Calculated properties

theta-Al2O3, S–vacancy pair moving on the O sublattice, path: the lowest for long-range travel along one line, charge 0; r²SCAN (remark: not checked against measurements); minimum eigenvalue of ΔP_ij = P_ij(saddle) − ⟨P_ij(ground state)⟩, averaged over orientations, P being the elastic dipole tensor (positive for expansion): 0.0 eV; intermediate principal value of the saddle-point elastic dipole tensor relative to the orientation-averaged ground state (positive = expansive): 5.9 eV; largest principal value of the saddle-point elastic dipole tensor relative to the orientationally averaged ground-state dipole tensor (positive for lattice expansion): 15.2 eV
nitrided SiO2 layer on the basal faces of 4H-SiC, interstitial H (charge -1; 0.2 Å into the amorphous SiO2 from the interface at the C face (000-1) of 4H-SiC; nearest its centre are H at 0.0 Å, C at 1.1 Å and O at 2.2 Å) in a stack; PBEsol on HSE06 geometries (remark: atoms' shifts narrowly missed their lab check; one small model of the interface; atoms move off their sites); defect-induced initial-state ΔE_B(C 1s) for one atom at a distance of 1.1 Å from the defect center: -2.53 eV; defect-induced initial-state ΔE_B(O 1s) for one atom at a distance of 2.2 Å from the defect center: -1.68 eV; defect-induced Si 2p XPS binding energy shift in the initial-state approximation, averaged over 2 atoms located 2.3 Å from the center of the defect: -0.57 eV; defect-induced initial-state ΔE_B(O 1s) for one atom at a distance of 2.3 Å from the defect center: -0.31 eV; initial-state contribution to the defect-induced Si 2p binding-energy shift ΔE_B of an individual atom 2.5 Å from the defect center (algebraically lower of 2 distinct shifts at that distance): -0.62 eV; initial-state ΔBE(Si 2p) due to the defect (single atom, higher ΔBE of 2 site types 2.5 Å from defect center): -0.06 eV
baddeleyite-type HfO2, vacant O site next to substitutional Nb on the Hf site, charge 0, spin 1/2, on the O site with 4 Hf at a mean 2.20 Å, about C1 symmetry, nucleus: Hf with 7 O at 2.04 to 2.24 Å, 3.56 Å from the atom with the most spin; r2SCAN on HSE06 geometries; Voronoi atomic spin population ρ: 0.003 electrons
ZrSi2 (zirconium silicide) [Cmcm], C49 phase (c < a < b setting), (010)[100] shear, remaining stress components relaxed to zero; RPBE (remark: not checked against measurements); critical engineering shear strain at the stress peak: 17.5 %
amorphous In-Ga-Zn-O (In:Ga:Zn = 2:3:1), O atom (bonded to 1 In, 1 Ga and 2 Zn; 3.07 Å from the defect) at an O vacancy (charge 0; the missing O was bonded to 2 Ga and 1 Zn; nearest metals Ga at 1.6 Å, Ga at 1.7 Å, Zn at 2.7 Å, Ga at 3.4 Å and Zn at 3.5 Å); LAK on r2SCAN geometries (remark: such values missed their lab check; a learned potential made the glass); ¹⁷O quadrupolar coupling constant C_Q: 1.74 MHz
Si0.5Ge0.5(100)-(2×1) with the dangling bond of every dimer atom saturated by one Cl, O atom (bonded to 2 Si of the surface; O-surface Si 1.62 to 1.64 Å) of reacted O3 (split into 2 × O (on Si) and O (on Ge and Si)), θ = 0.82 nm⁻²; HSE06 ΔSCF on r2SCAN+rVV10 geometries (remark: not checked against measurements; one random arrangement of the alloy; other products may be lower); O 1s binding energy minus that of O bonded to O in gaseous O3: -4.57 eV
F-terminated bixbyite In2O3(111) (3.4 F nm⁻²), reaction In* + 3 F* + Hdmae(g) → In vacancy + InF2(dmae)(g) + HF(g) (dmae = 2-dimethylaminoethoxide) at a top In atom (originally bonded to 3 O and 3 F), surface area of 1.78 nm² per cell; rev-vdW-DF2//r2SCAN+rVV10 (remark: r2SCAN+rVV10 missed its lab check on which materials etch); overall reaction energy, normalized per atom removed: 4.73 eV
Si(100)-(2×1), with one OH and one H on each dimer, and every OH on the same side of the row, then modified (OH replaced by F: 3.4 per nm²), recoil ejection of SiF from the surface, kick along the outward normal to the group SiF as a whole, which has 3 Si-Si bonds to the surface and whose Si lies 1.51 Å below the highest atom, 1.18 nm² cell at 0 K, one trajectory after a recoil of 8.666 eV; r2SCAN molecular dynamics; normal translational energy of SiF at t = 100.3 fs: 1.07 eV; normal translational energy of SiF at t = 125.8 fs: 0.79 eV; normal translational energy of SiF at t = 155.8 fs: 0.61 eV
gaseous P(O)H2, name: dihydridooxophosphorus; binary-encounter-Bethe (BEB) theory on G0W0 levels//ωB97X-D3(BJ) (remark: not checked against measurements); electron energy at the peak of the ionisation cross section: 76 eV
a single Re adatom on Ni(111); transition-state theory on RPBE (remark: the same calculation in r2SCAN+rVV10 missed its lab check on barriers; functionals disagree on its spin; only a scale, as the barrier is under 3 kT); single-path hopping rate in the most favorable direction at 100 °C: 1.7e+11 s⁻¹; single-path hopping rate in the most favorable direction at 250 °C: 3.3e+11 s⁻¹; single-path hopping rate in the most favorable direction at 400 °C: 4.9e+11 s⁻¹
Al in the core of a Σ7 (0001) twist GB in hexagonal close-packed Ru, solute coverage 0.75 atoms/nm²; r²SCAN (remark: this method missed its lab check); segregation energy at the most favorable segregation site, referenced to the lowest-energy bulk Ru site (negative means segregation is favorable): -0.57 eV
Zr4Al3 [P6/mmm], randomly placed Al vacancies, 6.2 per 100 lattice sites, or 14% of the Al sites, atoms at rest, averaged over directions; r2SCAN + Kubo-Greenwood on PBEsol geometries; ρ_0: 58.8 μΩ·cm; ρ_res/c (c = defect concentration): 9.5 μΩ cm per % of sites